First-principles data

Crystal & Symmetry & Functional & Result \\
\hline
CsBaHg₄ & P6/mmm, hexagonal & r²SCAN & intraband plasma frequency 3.13 eV; √⟨v_F²⟩ 4.91 ×10⁵ m/s; bulk resistivity × electron mean free path 26.2 ×10⁻¹⁶ Ω m²; plasma frequency along the direction where it is lowest 1.56 eV; largest intraband plasma frequency 3.68 eV; ρλ along the most favorable axis 19.9 ×10⁻¹⁶ Ω m² \\
YPuO₅ & C2/c, monoclinic & r2SCAN shifted to the HSE06 gap & refractive index in the long-wavelength limit 2.22; high-frequency dielectric constant 4.91; real part of the complex refractive index at 589 nm 2.35; zero-frequency electronic birefringence Δn(0) 0.216; optical anisotropy Δn (589 nm) 0.238; Abbe number 10 \\
Sc3Rh2PdSn3 & P-62m & r²SCAN & first-neighbor distance r(Pd–Sn) 2.73 angstrom; first-neighbor distance r(Rh–Sn) 2.74 angstrom; first-neighbor distance r(Sc–Rh) 2.89 angstrom \\
YCo2SiB & I4mm & r²SCAN & imaginary dielectric function ε2 (interband only) at 3 eV 9.2; imaginary dielectric function ε2 (interband only) at 5 eV 6.6 \\